DFT results

GGA-PBEsol gives Al5Ga3N7P (space group P3m1, trigonal) (+0.75% shear, axes [1-100] and [0001]) a theoretical energy band gap of 0.00 eV. PET-OMat-S (machine-learned potential) gives CSe2 (space group Cmce) (remark: doubtful: it includes the strain energy of another functional's geometry) an E_f of 0.66 eV atom⁻¹. rev-vdW-DF2 gives PSeYZn (space group R-3m, rhombohedral) a volume of 23.0 Å³ per atom. HSE predicts that α-AgGaO2 (space group R-3m, rhombohedral) (under biaxial strain of +2.25% in the (0001) plane) has a (0001) out-of-plane strain of -0.763 %.